Within r²SCAN, monoclinic MoNbTa₄ (No. 12) is found to have an interband ε2 (0.5 eV) of 69, an interband ε2 (0.75 eV) of 48, an interband ε2 (1 eV) of 25, an interband ε2 (1.25 eV) of 15, an interband ε2 (1.5 eV) of 13 and an interband ε2 (2 eV) of 15.
tetragonal ZnCu₂Fe (No. 99) was studied in r²SCAN, where its interband ε2 (3 eV) equals 13 and its interband ε2 (5 eV) equals 7.2.